First-principles data

Formula	Case	Method	Remark	Result
decomposition of surface-bound HCOOH to surface-bound COOH and H on Mo(110) with 1.8 coadsorbed CH$_2$CHCHCH$_2$ per nm²	slab area 1.12 × 10⁻¹⁴ cm² per cell	r²SCAN+rVV10//rev-vdW-DF2	not checked against measurements; the layer has a lower arrangement that the search missed	reaction energy relative to isolated adsorbed species, without coadsorbate interactions -0.80 eV
non-crystalline Hf$_2$Si$_2$O$_5$N$_2$	reaction Si-N + HBr → Si-Br + H-N of one molecule with one Si-N bond, at one 1.78 Å bond picked for a low product and as typical, with the attacked Si bonded to 3 O and 1 N, and the leaving N to 3 Si at angles of 116° and 120° to the bond	PBE0-D3(BJ) on r²SCAN+rVV10 geometries	the same calculation in r2SCAN+rVV10 missed its lab check on reaction energies; a learned potential made the glass; the search is unsure in glasses with a metal; the molecule falls apart with next to no barrier	reaction energy relative to the gas-phase molecule and the pristine glass (negative = exothermic) -0.77 eV